Simulation summary

Formula  Case  Theory  Remark  ΔE_rxn per additional molecule for a coverage change from 2.61 to 3.49 nm⁻² (exothermic if negative) [eV]
bare TiO2(110) in the rutile structure  ordered monolayer of the phosphonic acid C11H26NO3P (R-PO(OH)2 → RPO3H* + H*, R = 11-aminoundecyl, H* on a surface anion)  optB88-vdW on rev-vdW-DF2 geometries  not checked against measurements; sensitive to the slab's thickness; a small difference, which magnifies errors; at one density or more, protons moved, so the layer isn't quite the equation's product  -3.4